DFT results

AMSET without the carriers' screening of phonons (r2SCAN's bands fitted to HSE06's, with spin-orbit coupling) predicts that Li2PbSiS4 (I-42m) has an AMSET-calculated electron mobility μ<sub>e</sub> at 900 K of 5 cm²/(V s), a peak n-type thermoelectric power factor S²σ at 900 K from AMSET of 4.0 μW/(cm K²), an AMSET-predicted Seebeck coefficient α at 900 K for 10¹⁹ cm⁻³ electron doping of -406 μV K⁻¹, a maximum n-type thermoelectric figure of merit at 900 K for an assumed κ<sub>L</sub> of 0.30, an AMSET-calculated n-type mobility at 900 K along the axis with the second-highest mobility of 6 cm²/(V s) and an electron POP scattering rate at 900 K (undoped crystal) of 671.7 per ps. r2SCAN gives NbW (Cmmm, No. 65) a bulk modulus B of 244 GPa. r2SCAN predicts that LiNbO3-type ZnSnO3 (R3c) has an E<sub>form</sub> of -1.7 eV atom⁻¹. r2SCANh predicts that LaPaS4 (R-3m) has a net magnetization of 0.0 μB per atom. r2SCAN gives SrCaCoN<sub>2</sub> (C2/m, No. 12) a largest local moment of 1.67 μ_B, a magnetic polarization J of 0.00 T and an energetic preference for ferromagnetism over the lowest-lying alternative ordering of -152 meV per magnetic atom. r2SCAN gives Y<sub>2</sub>NiGe<sub>6</sub> (Amm2, No. 38) a shear modulus of 63 GPa and a Young's modulus E of 153 GPa. r2SCAN gives Dy<sub>2</sub>O<sub>2</sub>(CO<sub>3</sub>) (Cmcm, No. 63) an E<sub>form</sub> of -3.1 eV atom⁻¹. BEEF-vdW against the same mixture relaxed again gives FePd5 (Cmmm) (compare: mixture) a BEEF-vdW energy relative to the mixture of competing phases of -5 meV atom⁻¹. Boltzmann equation in r2SCAN, with Mg's mass set to 58.9 predicts that MgAlCrO<sub>4</sub> spinel (Imma, No. 74) (temperature: 300, mass of: Mg, mass: 58.9) (remark: without scattering by spins) has a directionally averaged κ<sub>L</sub> at 300 K from the r2SCAN phonon BTE with one element's mass altered of 37.84 W/m·K, a phonon thermal conductivity κ<sub>ph</sub> in the highest-κ direction at 300 K, from the Boltzmann equation with r2SCAN and a modified mass for one element of 39.65 W/m·K, a r2SCAN BTE phonon thermal conductivity κ<sub>ph</sub> in the direction of poorest heat conduction at 300 K, with one element assigned a different mass of 34.56 W/m·K, a ratio of κ<sub>ph</sub> along the most conductive direction to that along the least conductive at 300 K with one element assigned a different mass (Boltzmann transport, r²SCAN meta-GGA) of 1.15, an isotopically pure average lattice thermal conductivity at 300 K (r2SCAN, BTE, one element's mass changed) of 39.19 W/m·K and a κ<sub>L</sub> along a at 300 K (BTE, r2SCAN, one element's mass modified) of 34.56 W/m·K. r2SCAN gives the TaWB(010) surface (Cmcm, No. 63) a work function φ of 5.1 eV. r2SCAN+U gives Fe<sub>2</sub>(SeO<sub>4</sub>)<sub>3</sub> (P2<sub>1</sub>/c, No. 14) a bulk modulus B of 52 GPa. r2SCAN, for the best-conducting or the mean polarisation gives NaBa<sub>2</sub>O (Cmme, No. 67) a lowest plasmon energy for the most conductive or the average polarisation of 3.08 eV. r2SCAN gives Cu<sub>2</sub>B<sub>2</sub>Se<sub>3</sub>S (C2, No. 5) a r2SCAN electronic dielectric constant of 8.62. r2SCAN+rVV10 predicts that ZrMoN<sub>2</sub> (Pnma, No. 62) has a shear modulus of 165 GPa and a Young's modulus E of 418 GPa. HSE06, on the structure from r2SCAN+U gives Ni2Co(PO4)2 (P21) a high-frequency dielectric constant ε<sub>∞</sub> of 3.13. r2SCAN gives Y3GaN (Pm-3m) a ΔR between polarizations at 633 nm of 0 points, an avg. imaginary dielectric constant from band-to-band transitions (800–2500 nm) of 5.1, an average C<sub>abs</sub>/V of a small sphere in water (λ = 700–1350 nm) of 1.9 μm² per μm³ and an average C<sub>abs</sub>/V of a small sphere in water (λ = 400–700 nm) of 15.9 μm² per μm³. r2SCAN predicts that Sc<sub>3</sub>SeS<sub>2</sub> (P6<sub>3</sub>/mmc, No. 194) (spin-orbit: if heavy) has a minimum over directions of the phonon-limited resistivity ρ at 300 K (r2SCAN, with SOC correction if any) of 55.50 uOhm cm, a r2SCAN electrical resistivity anisotropy ratio (max/min, including any SOC correction) of 1.02, a phonon contribution to the resistivity at 77 K from Ziman's formula with the r2SCAN functional and any spin-orbit coupling (SOC) correction of 8.04 uOhm cm, a temperature coefficient of the phonon-limited resistivity at 300 K of 0.369 % per K, a τ<sub>Drude</sub> (300 K, r2SCAN, SOC-corrected where applicable) of 6.0 fs and a r2SCAN plasma energy including any spin-orbit correction of 3.79 eV. r2SCAN, for the best-conducting or the mean polarisation predicts that LuMnSi (Pnma, No. 62) (remark: above a zero of ε1 at 0.33 eV that is too damped to count) has a lowest plasmon energy for the most conductive or the average polarisation of 16.58 eV. Boltzmann equation in r2SCAN predicts that La<sub>3</sub>GdO (Pm-3m, No. 221) (remark: without scattering by electrons or spins; metallic, and in good metals electrons carry most of the heat; the lattice part leaves out scattering by electrons, so may be too high) has an electronic contribution to the thermal conductivity (WF law, PBEsol, 300 K) of 16.00 W/m·K, a κ<sub>L</sub> anisotropy (max/min) at 300 K from the r²SCAN phonon BTE of 1.00, a κ<sub>lat</sub> along the lowest-conductivity axis (T = 300 K, r²SCAN) of 7.17 W/m·K and a r2SCAN BTE lattice thermal conductivity at 300 K, averaged over x, y and z of 7.17 W/m·K. r2SCAN+rVV10 gives benitoite-type BaSi<sub>4</sub>O<sub>9</sub> a net magnetization of 0.0 μB per atom. PBE0 predicts that LuInO3 (Ibca) has a net magnetization of 0.0 μB per atom. Boltzmann equation in PET-MAD, on a structure that the potential relaxed and DFT didn't gives Ga4TiO8 (C2/m) (temperature: 300) an average κ<sub>L</sub> at 300 K (MLIP, BTE) of 7.37 W/m·K, a lattice thermal conductivity along the most conductive direction at 300 K from the Boltzmann transport equation with a machine-learned potential of 13.52 W/m·K, a phonon thermal conductivity κ<sub>ph</sub> in the direction where it is lowest, from the Boltzmann equation with an ML potential at 300 K of 3.67 W/m·K, a max/min LTC anisotropy at 300 K (MLIP-BTE) of 3.69, a κ<sub>L</sub>,avg (300 K, isotopically pure, BTE, MLIP) of 7.42 W/m·K and a MLIP-predicted mean relative line width of the phonon modes at 300 K from the Peierls-Boltzmann equation of 4.23 %. Meep, on r2SCAN with the gap of HSE06 predicts that Hf<sub>3</sub>SnO<sub>8</sub> (P1, No. 1) has an ER of the wire-grid polarizer (WGP) at 193 nm of 7.8 dB and a wire grid polarizer transmission (193 nm) of 53 %. r2SCAN, Reuss's bound at 300 K predicts that CdS (P6<sub>3</sub>mc, No. 186) has a r2SCAN Reuss-averaged bulk modulus at 300 K of 59.3 GPa. Experiment gives CdS (wurtzite, P63mc) a bulk modulus of 62 GPa (298 K). r2SCAN predicts that the Na<sub>2</sub>NbF<sub>7</sub>(001) surface (C2/c, No. 15) has a surface energy of 0.2 J m⁻². r2SCAN+rVV10 predicts that In<sub>4</sub>As<sub>3</sub>S (I-42m, No. 121) has a net magnetization of 0.0 μB per atom. Boltzmann equation in r2SCAN+U gives CuMnVO<sub>4</sub> (Cmcm, No. 63) an average frequency-normalised phonon broadening at 300 K from r2SCAN+U Boltzmann transport calculations of 13.7 %. r2SCAN+rVV10 predicts that Hf<sub>2</sub>Te<sub>3</sub>S<sub>3</sub> (Pm, No. 6) has a mass per unit volume of 6.87 g/cc, an E<sub>compound</sub> − E<sub>competing</sub> phases of 234 meV atom⁻¹, a cohesive energy (E<sub>coh</sub>) of 4.73 eV atom⁻¹ and a D(E<sub>F</sub>) of 0.15 per eV per atom. r2SCAN, from the Fermi surface gives Rh2TiSi (I4/mmm) a mean free-carrier plasma frequency ω<sub>pl</sub> of 3.10 eV. r2SCAN+rVV10 gives Mg2ZnS3 (Cc) a shear modulus of 24 GPa and a Young's modulus E of 64 GPa. r2SCAN gives epsilon-Fe<sub>5</sub>Al<sub>8</sub> a mass per unit volume of 4.81 g/cc, an E<sub>compound</sub> − E<sub>competing</sub> phases of 44 meV atom⁻¹, a cohesive energy (E<sub>coh</sub>) of 4.21 eV atom⁻¹ and a D(E<sub>F</sub>) of 0.39 per eV per atom. strained cells' levels (r2SCAN, without spin-orbit coupling) predicts that chalcopyrite CuGaTe<sub>2</sub> has a deformation potential Ξ of the conduction band of 7.0 eV.